Ni2Sn in P63/mmc, point defect Pd_Ni (11-fold site), sublattice concentration 1/24 / r2SCAN / length of lattice vector a 4.264 Å / unit-cell parameter c 5.244 Å / ⟨dNN⟩ (dopant site, 11-fold coordination) 2.725 Å / volume change per atom 1.255 %
Sn2AsTe in P-3m1 / r2SCAN / length of lattice vector a 4.214 Å / unit-cell parameter c 21.62 Å
HfV6P4 in P-6m2 / r2SCAN / length of lattice vector a 7.236 Å / unit-cell parameter c 3.259 Å
NiAs-type AlP in P63/mmc, point defect Rh_Al, sublattice concentration 1/24 / r2SCAN / length of lattice vector a 3.602 Å / unit-cell parameter c 5.666 Å / ⟨dNN⟩ (dopant site, 6-fold coordination) 2.471 Å / volume change per atom -0.472 %
TaCr2 in Fd-3m, point defect Na_Cr, sublattice concentration 1/16 / r2SCAN / length of lattice vector a 6.933 Å / ⟨dNN⟩ (dopant site, 6-fold coordination) 2.554 Å / volume change per atom 1.707 %
AgCd2AlS4 in I-42m, point defect Ge_Al, sublattice concentration 1/4 / r2SCAN / length of lattice vector a 5.836 Å / unit-cell parameter c 11.06 Å / ⟨dNN⟩ (dopant site, 4-fold coordination) 2.371 Å / volume change per atom 1.209 %
Bi4As2Se3 in P-3m1, Ge substituting for As, 1 in 8 / r²SCAN+D3(BJ) / length of lattice vector a 4.153 Å / unit-cell parameter c 16.61 Å / ⟨dNN⟩ (dopant site, 6-fold coordination) 2.940 Å / volume change per atom -1.136 %
RbK3Au2P2 in Pm / r2SCAN / length of lattice vector a 6.146 Å / b-axis length 6.257 Å / unit-cell parameter c 6.259 Å
Tl2ZrS3 in P21/m, point defect Ti_Zr, sublattice concentration 1/4 / r²SCAN+rVV10 / length of lattice vector a 7.866 Å / b-axis length 3.732 Å / unit-cell parameter c 10.21 Å / ⟨dNN⟩ (dopant site, 6-fold coordination) 2.485 Å / volume change per atom -2.049 %
Pd6Al5 in C2/m, point defect Cd_Pd (13-fold site), sublattice concentration 1/18 / r2SCAN (remark: doubtful: a label or description may not fit the structure that was computed) / length of lattice vector a 7.370 Å / b-axis length 12.84 Å / unit-cell parameter c 4.297 Å / ⟨dNN⟩ (dopant site, 13-fold coordination) 2.886 Å / volume change per atom 1.431 %
Sc8BiSb5 in I-4, point defect Sn_Sb (site 1 of 2), sublattice concentration 1/10 / r2SCAN / length of lattice vector a 8.754 Å / unit-cell parameter c 8.697 Å / ⟨dNN⟩ (dopant site, 8-fold coordination) 3.013 Å / volume change per atom 0.166 %
MnPd4Cu4 in I4/mmm / PBEsol / length of lattice vector a 7.866 Å / unit-cell parameter c 3.795 Å / theoretical density 10.39 g/cm³ / mean NN distance 2.562 Å / mean bond length at the Cu site for 12-fold coordination 2.629 Å
Ca3Pt7Al2 in C2/m / r2SCAN / length of lattice vector a 9.570 Å / b-axis length 5.526 Å / unit-cell parameter c 8.867 Å
wurtzite InAs in P63mc, Pb substituting for In, 1 in 24 / r2SCAN / length of lattice vector a 4.330 Å / unit-cell parameter c 7.095 Å / volume change per atom 1.120 %
Sr2Ni2As2N in P-1 / r2SCAN / length of lattice vector a 3.969 Å / b-axis length 6.130 Å / unit-cell parameter c 6.306 Å / theoretical density 5.737 g/cm³ / mean NN distance 2.206 Å / mean bond length at the As site for 3-fold coordination 2.366 Å
Ti4AgZn, (110) film, about 8 Å thick / PBEsol / length of lattice vector a 4.161 Å / b-axis length 11.19 Å / mean NN distance 2.717 Å / distance between the outermost atomic planes 6.357 Å